r2SCAN meta-GGA gives cubic TaMn<sub>4</sub>Rh (F-43m, no. 216) a lowest zone-centre optic mode frequency (negative when imaginary) of 104.9 cm⁻¹.
DFT (PBEsol) predicts that cubic Ca<sub>3</sub>GeO<sub>5</sub> (P-43m, no. 215) has a static ε<sub>r</sub> of 12.4.
r2SCAN+D3(BJ) predicts that monoclinic In<sub>3</sub>Se<sub>2</sub>S<sub>2</sub> (C2/m, no. 12) (-4.5% biaxial strain in the (001) plane, other dimensions held) has a N(E) within ~0.2 eV of E<sub>F</sub> of 0.166 states/eV per atom, a total energy per atom referenced to zero strain of 45.28 meV per atom and an average in-plane stress (tensile positive) of -7.808 GPa.
HSE06 hybrid DFT gives tetragonal CaCuPtSi<sub>2</sub> (I-4m2, no. 119) a lowest zone-centre optic mode frequency (negative when imaginary) of 93.43 cm⁻¹.
r2SCAN meta-GGA predicts that orthorhombic CaPd<sub>2</sub>Al (Pmmn, no. 59) (remark: doubtful) has a N(E) within ~0.2 eV of E<sub>F</sub> of 0.342 states/eV per atom.
MACE-MPA-0 (machine-learned potential) gives cubic LiTiPtGa (F-43m, no. 216) a polycrystalline longitudinal elastic wave velocity v<sub>l</sub> of 5.091 km/s, a S-wave velocity of the polycrystalline material of 2.689 km/s and a Debye temperature derived from elastic moduli of 367.4 K.
r2SCAN meta-GGA predicts that hexagonal AlB<sub>2</sub> (aluminum diboride) (P6/mmm, no. 191) has a N(E) within ~0.2 eV of E<sub>F</sub> of 0.116 states/eV per atom.
MACE-MPA-0 (machine-learned potential) predicts that monoclinic MgLa<sub>2</sub>ZrO<sub>6</sub> (C2/m, no. 12) (remark: without LO-TO splitting) has a maximum zone-center phonon frequency (no LO-TO splitting) of 663 cm⁻¹.
r2SCAN meta-GGA predicts that NiPdAg4 (Pmmm) (on the lattice of PtPdAg4) has a mean nearest-neighbour distance of 2.779 Å and a ⟨d<sub>NN</sub>⟩ (Ni site, 12-fold coordination) of 2.825 Å.
DFT (PBEsol) gives tetragonal Hf<sub>2</sub>Mo (P4/mmm, no. 123) a mean atomic volume of 19.0 A^3/atom.
HSE06 hybrid DFT predicts that InNbO4 (P2/c) (at 4 GPa) has a calculated VBM–CBM gap of 4.97 eV.
HSE06 hybrid DFT predicts that rhombohedral NaSnP (R3m, no. 160) has a ΔE<sub>f</sub> of -0.31 eV/atom.
HSE06 hybrid DFT gives trigonal La<sub>2</sub>AgIn<sub>3</sub> (P3m1, no. 156) (at 3 GPa) a mean atomic volume of 26.5 A^3/atom.
DFT (PBEsol) predicts that monoclinic Ca<sub>4</sub>Sn<sub>2</sub>SeO<sub>7</sub> (Pm, no. 6) (remark: doubtful) has a harmonic mean of the directional hole effective masses of 0.359 mₑ.
r2SCAN meta-GGA gives tetragonal ordered Sn<sub>0.3</sub>Si<sub>0.7</sub> (I-4m2, no. 119) a lowest zone-centre optic mode frequency (negative when imaginary) of 38.29 cm⁻¹.
MS2 gives trigonal In<sub>3</sub>NAsSb (P3m1, no. 156) (+1% uniaxial strain along [1-100], other dimensions held) a N(E) within ~0.2 eV of E<sub>F</sub> of 0.167 states/eV per atom.
MEAM (force field) predicts that L12 MnNi3 (Pm-3m) (remark: without LO-TO splitting) has a maximum zone-center phonon frequency (no LO-TO splitting) of 318 cm⁻¹.
DFT (PBEsol) gives orthorhombic Hf<sub>5</sub>VPd<sub>4</sub> (Cmmm, no. 65) a mean atomic volume of 17.8 A^3/atom.
HSE06 hybrid DFT predicts that tetragonal AgCuTl<sub>2</sub>S<sub>4</sub> (I-42m, no. 121) has a calculated VBM–CBM gap of 0.22 eV.
vdW-DF2 gives Hf3Se2 (I4/mmm) a N(E) within ~0.2 eV of E<sub>F</sub> of 0.342 states/eV per atom, a shear modulus (VRH average) of 29.59 GPa, a Young's modulus E in the Hill approximation of 73.40 GPa, a second-order elastic constant C<sub>11</sub> of 147.2 GPa, a second-order elastic constant C<sub>12</sub> of 73.22 GPa and a second-order elastic constant C<sub>13</sub> of 16.36 GPa.
AM05 predicts that tetragonal BeMgCd<sub>2</sub>Te<sub>4</sub> (P-42m, no. 111) has a mean atomic volume of 30.9 A^3/atom.
PET-OMAD-S (machine-learned potential) gives cubic perovskite CsMgCl3 (Pm-3m) (remark: without LO-TO splitting) a maximum zone-center phonon frequency (no LO-TO splitting) of 248 cm⁻¹.
DFT (PBEsol) predicts that orthorhombic Ca<sub>2</sub>Al<sub>2</sub>O<sub>5</sub> (dicalcium aluminate) (Fmmm, no. 69) has a static ε<sub>r</sub> of 11.3.
PET-OMat-S (machine-learned potential) predicts that tetragonal Ga<sub>2</sub>AlBP<sub>4</sub> (P-42m, no. 111) has a mean atomic volume of 18.3 A^3/atom.